{"compound": "Mg3BN3", "space_group": "P4/mmm", "measured": "Mg3BN3 (tetragonal, high-pressure phase): density 2.8 g/cm³ (calculated from lattice parameters)", "method": "r²SCAN+rVV10", "density [g/cm³]": 2.82, "energy above competing phases [meV/atom]": 61, "cohesive energy [eV/atom]": 4.76}
{"compound": "AuKTe", "space_group": "Cmcm", "method": "r²SCAN+rVV10", "density [g/cm³]": 5.98, "cohesive energy [eV/atom]": 3.10}
{"compound": "HgAuP", "space_group": "F-43m", "method": "r²SCAN+rVV10", "density [g/cm³]": 11.71, "cohesive energy [eV/atom]": 2.34, "states at Fermi level [per eV per atom]": 0.29}
{"compound": "suredaite (SnPbS3)", "measured": "density 6.01 g/cm³ (orthorhombic, calculated from X-ray cell)", "method": "r²SCAN+rVV10", "density [g/cm³]": 5.96, "energy above competing phases [meV/atom]": -17, "cohesive energy [eV/atom]": 3.76}
{"compound": "BeHfAs2", "space_group": "P3m1", "method": "r²SCAN", "density [g/cm³]": 7.40, "energy above competing phases [meV/atom]": 48, "cohesive energy [eV/atom]": 4.60, "states at Fermi level [per eV per atom]": 0.14}
{"compound": "Pt4PaY", "space_group": "P4/mmm", "method": "r²SCAN", "density [g/cm³]": 15.63, "energy above competing phases [meV/atom]": 11, "cohesive energy [eV/atom]": 6.73, "states at Fermi level [per eV per atom]": 0.37}
{"compound": "SnLiRbO2", "space_group": "C2/m", "method": "optB86b-vdW", "density [g/cm³]": 4.33, "energy above competing phases [meV/atom]": 35}
{"compound": "AlAcSi2", "space_group": "P-3m1", "method": "r²SCAN", "density [g/cm³]": 5.53, "energy above competing phases [meV/atom]": -5, "cohesive energy [eV/atom]": 4.60, "states at Fermi level [per eV per atom]": 0.28}